Calculated properties

r2SCAN meta-GGA gives β-WP₂ (applied [100]–[001] shear of +1.2%) a ⟨d_NN⟩ of 2.261 Å, a shortest P nearest-neighbour distance of 2.152 Å and a maximum first-shell bond length around phosphorus of 2.152 Å. SevenNet-l3i5 (machine-learned potential) predicts that Ag₂AlBO₄ (I4̄, #82) has a compression modulus of 147 GPa. r2SCAN meta-GGA gives CsCuTlBi (R3m, #160) a calculated E_gap of 0.00 eV. vdW-DF3-opt1 predicts that HfZrB (P21/m) (P21/m order with 64% unlike pairs) (remark: doubtful: it includes the strain energy of another functional's geometry) has a heat of formation of -0.50 eV/atom. SevenNet-l3i5 (machine-learned potential) gives Ba₂TiO₃F₂ (P4/nmm, #129) a heat of formation of -3.35 eV/atom. r2SCAN meta-GGA predicts that CuGaTeS (Cc, #9) (under biaxial strain of +2% in the (001) plane) has a volume per atom of 23.0 Å^3/atom. GGA-PBEsol gives Mn6NiBi2 (P-62m) (remark: not the ground state) an elastic stiffness constant C13 of 55.03 GPa, an elastic stiffness constant C33 of 65.41 GPa, an elastic stiffness constant C44 of 39.56 GPa, a maximum local spin moment of 3.358 μ_B, a Poisson's ratio (Voigt–Reuss–Hill average) of 0.343 and a polycrystalline longitudinal sound velocity of 3.270 km/s. SOGGA gives Co₂PdSe₄ (P1̄, #2) (C2/m-type ordering) a density of states N(E) averaged over approximately E_F ± 0.4 eV of 0.686 states/eV per atom. r2SCAN meta-GGA predicts that CaO₆Cl₂ (C2/c, #15) has a ⟨d⟩ from the Cl site to its 3 NNs of 1.498 Å. rVV10 predicts that Fe₂Sb₃ (R3̄c, #167) (remark: doubtful: the run may have ended in a false, metastable or unconverged electronic or spin state) has an E_MCA (positive: easy axis, negative: easy plane) of 0.111 meV per atom and a magnetocrystalline anisotropy energy density (positive for an easy axis) of 0.880 MJ/m³. GGA-PBEsol predicts that Pb₄ZnSeTe₄ (Cm, #8) has a ⟨d⟩ from the Pb site to its 4 NNs of 3.116 Å. PBEsol+D3(BJ) predicts that CaAuAs (P-6m2) has a volume per atom of 21.0 Å^3/atom.